Computed values

baddeleyite-type hafnium dioxide, carbon on the oxygen site neighboring lanthanum on the hafnium site (C_{O}–La_{Hf}), charge 0, spin 1/2, on the O site with 4 Hf at a mean 2.20 Å, about C1 symmetry, nucleus: Hf with 6 O at 2.00 to 2.35 Å and 1 C at 2.13 Å, 2.13 Å from the atom with the most spin
functional: r2SCAN on HSE06 geometries
net spin on the atom (in its Voronoi cell): 0.004 electrons